Computed values

r²SCAN+rVV10 run on dried amorphous SiO2 slab with a free OH coverage of 1.4 per nm² and strained Si exposed at the surface, band of the symmetric Si-C stretch of CH3 bonded to Si (mixed with the motion of the slab's own bonds; symmetric Si-O stretch of O bonded to two Si; one mode per cell) at the reacting site after the step O-H* + SiMe3(NMe2) → O-SiMe3* + HNMe2, A_cell = 1.5 nm² (remark: such values missed their lab check in r2SCAN+rVV10; one small patch, and a learned potential made the glass; the product may have lower forms; less sure, as it couples to atoms that were held) finished: harmonic vibrational wavenumber ν̃ = 586 1/cm, vibrational wavenumber in the harmonic approximation with hydrogen exchanged for deuterium = 539 1/cm